HSE06 on r²SCAN+rVV10 geometries predicts that tetragonal P42/nmc Hf0.5Zr0.5O2 co-doped with Nb on 12.5% of cation sites and N on 6.25% of anion sites (zero stress, one Hf14Zr14Nb4O60N4 special quasirandom structure (SQS)) (remark: not checked against measurements) has a highest filled level relative to the polar Pca21 phase's (aligned at the anions) of -0.16 eV and a lowest empty level relative to the polar Pca21 phase's (aligned at the anions) of 0.33 eV. r²SCAN+rVV10 predicts that the reaction C4H7O* → C3H7* + CO* at a full inhibitor layer of butanoic acid (bound by nPrCOOH → C4H7O* + O* + ½ H2; 3.9 per nm²) on clean Mo(110) (1.54 nm² surface unit cell) (remark: this method missed its lab check on layers' densities and losses; the products may lie far above their lowest places) has a reaction energy (to the adsorbed products) of 1.34 eV. transition-state theory on ωB97M-V//r²SCAN+rVV10 (no better than guessing on published processes) predicts that the initial uptake of AsH3 with no inhibitor on Si(110), with one H on each top Si atom versus amorphous SiO2 with 4.1 OH per nm² (precursor at 10 Pa) (remark: r2SCAN+rVV10 missed its lab check on sticking probabilities; first steps on ideal surfaces, not a film's selectivity; one patch of a glass that a learned potential made; the limits are for a further step that takes 1 s or no time; the slab has a lower form; this approach missed its lab check on selectivity) has a lower limit of log10 of the uptake rate on H-terminated Si(110) over that on SiO2 (400 °C) of -1.0, a lower limit of log10 of the uptake rate on H-terminated Si(110) over that on SiO2 (500 °C) of -1.5, a lower limit of log10 of the uptake rate on H-terminated Si(110) over that on SiO2 (600 °C) of -1.3, a upper limit of log10 of the uptake rate on H-terminated Si(110) over that on SiO2 (400 °C) of 2.3, a upper limit of log10 of the uptake rate on H-terminated Si(110) over that on SiO2 (500 °C) of 1.4 and a upper limit of log10 of the uptake rate on H-terminated Si(110) over that on SiO2 (600 °C) of 1.2. LDA gives antipolar orthorhombic (Pbca) Hf0.5Zr0.5O2 with Co on 6.25% of the cation sites and compensating vacancies on 3.12% of the O sites (stress-free, one quasi-random Hf15Zr15Co2O62 cell) (remark: not checked against measurements) an energy relative to the polar Pca21 phase of -13.0 meV per formula unit. transition-state theory on rev-vdW-DF2//r²SCAN+rVV10 gives the reaction SiMe2(nOct)(NMe2) → C12H28NSi* + H* (by C-H scission; SiMe2(nOct)(NMe2) = (dimethylamino)dimethyl(octyl)silane) on clean Cu(111) (1.48 nm² supercell, gas pressure 10 Pa) (remark: this method missed its lab check on sticking probabilities; crowded by its periodic images) a Arrhenius activation energy of the reaction from the adsorbed state (250 °C) of 1.14 eV, a log10 of the rate constant of the reaction from the adsorbed state in s⁻¹ (250 °C) of 1.2, a log10 of the reverse rate constant in s⁻¹ (250 °C) of 5.9 and a log10 of the reaction probability per collision (250 °C) of -6.4. HSE06 gives an interstitial H atom near the interface of a GeO2 layer on Ge(001) (on the a-GeO2 side, 2.4 Å from interface 1, bonds to O: 1 at charge +1, 1 at charge -1) (remark: one site in one model; the H stays a proton, with its electrons on the stack's own atoms) a net spin moment (charge state 0) of 1 μB, a length of the H atom's shortest bond, to O (charge state 0) of 0.965 Å, an intrinsic atomic orbital (IAO) charge of the H atom (charge state 0) of 0.41 e and a largest Hirshfeld spin of one atom, on Ge (charge state 0) of 0.50 μB. HISS gives the O-site N dopant in amorphous InGaZnO (In/Ga/Zn = 1/3/2) (for E_F at the conduction band minimum and ½N2 and ½O2 reservoirs, at the oxygen site formerly bound to gallium at 1.85, 1.87 and 1.89 Å) (remark: a learned potential made the glass; not checked against measurements, and a related check on crystals missed; one site in one model) a formation energy (charge +1) of 6.39 eV and a formation energy (charge -1) of 2.75 eV. r²SCAN+rVV10 gives a gain peak (mostly the O-H stretch of weakly hydrogen-bonded OH bonded to Si) in the infrared difference spectrum (after less before, reacting groups only, field normal to the surface, 20 cm-1 line width) of the step Mo(CO)6 → Mo(CO)5* + CO on Q³ α-cristobalite SiO2(101) surface (4.9 SiOH nm⁻²) (1.6 nm² supercell) (remark: such values missed their lab check in r2SCAN+rVV10; the product may have lower forms) a harmonic wavenumber of 3807 cm-1. LAK on r²SCAN geometries predicts that an H atom (neighbours Ga at 1.61 Å (which has 3 O), In at 2.04 Å (5 O); nearest O at 2.56 and 2.68 Å; H at 2.19 Å) at an O vacancy holding two H (charge 0; as two H on metals; the missing O was bonded to 1 In, 1 Ga and 2 Zn; nearest metals Ga at 1.9 Å, Zn at 2.1 Å, Zn at 2.1 Å, In at 2.4 Å and Zn at 3.3 Å) in amorphous In-Ga-Zn oxide (In:Ga:Zn = 2:1:3) (remark: such values missed their lab check, which had only other elements; a learned potential made the glass) has a quadrupole coupling C_Q of ²H of 0.092 MHz and a field-gradient asymmetry η of 0.03. transition-state theory on ωB97M-V//r²SCAN+rVV10 gives the reaction O-H* + MoO2Cl2 → O-MoO2Cl* + HCl (first ligand exchange) on hydroxylated monoclinic ZrO2(001) with 7.5 bridging OH/nm² (surface cell area 1.07 nm²) (remark: r2SCAN+rVV10 missed its lab check on barriers) a log10 of the rate constant of crossing the barrier in s⁻¹ (from the adsorbed state, 100 °C) of -8.8, a log10 of the rate constant of crossing the barrier in s⁻¹ (from the adsorbed state, 200 °C) of -4.0, a log10 of the rate constant of crossing the barrier in s⁻¹ (from the adsorbed state, 300 °C) of -0.8 and a log10 of the rate constant of crossing the barrier in s⁻¹ (from the adsorbed state, 400 °C) of 1.4. r²SCAN-D4//ωB97X-D3(BJ) gives the gas-phase ion-pair formation e⁻ + iBu → CH3CH(CH)CH3⁺ (rearranged) + H⁻ + e⁻ (parent molecule: isobutyl radical) (remark: not checked against measurements) a thermochemical threshold energy at 0 K of 9.42 eV. RPBE on rescaled r²SCAN geometries gives a free-standing 1 nm diameter [100] nanowire of Ir [Fm-3m] (21 atoms per repeat) a density of states at the Fermi level of 0.890 states/(eV atom). HSE06-D3(BJ)//r²SCAN+rVV10 predicts that the reaction Al(HCOO)3* → Al vacancy + Al(HCOO)3(g) at a top Al atom (originally bonded to 3 F and 3 O) on fluorinated α-phase Al2O3(0001) with 10.2 F per square nanometre (1.37 nm² supercell with the surface rebuilt) (remark: not checked against measurements; the starting site has a lower form; the surface has many rebuilt forms, and lower ones may exist) has a desorption energy of the etch product of 5.52 eV. one-shot HSE06 on r²SCAN+rVV10 orbitals and geometries predicts that a free-standing (-111) film of 6 cation layers cut from monoclinic (P21/c) Hf0.5Zr0.5O2 (Hf and Zr in alternate planes, bare) (remark: not checked against measurements) has a surface energy (mean of both faces) of 1.08 J/m2 and an energy relative to the bulk monoclinic (P21/c) phase of 247.6 meV per cation. rev-vdW-DF2 predicts that the reaction CH2C(C)NCHC* + O* → CHC(C)NCHC* + OH* on the Ni(111) surface has a C-H distance in the transition state (breaking bond) of 1.51 Å, a H-O distance in the transition state (forming bond) of 1.24 Å, a magnitude of the transition state's imaginary frequency (rigid slab) of 1598 cm-1, a net Bader charge on the adsorbate in the transition state of -1.73 e and a zero-point correction to the forward barrier of -0.15 eV. GGA-PBEsol predicts that a superlattice of alternating rutile TiO2 and SnO2 layers in the (100) orientation (2 and 1 cation planes in turn, stress-free, space group Pnn2, the ideal rutile cell's axes, single domain at 0 K and fixed strain) (remark: the same calculation in r2SCAN+rVV10 missed its lab check; the rutile cell can't hold a distortion that may lower it; functionals disagree on how polar it is; the cell is polar, so this may be a frozen ferroelectric's response; undoped rutile TiO2 comes out much too soft) has a mean static permittivity of 53.0, a static permittivity normal to the layers of 31.2, a static permittivity along a of 31.2, a static permittivity along b of 41.2 and a static permittivity along c of 86.6.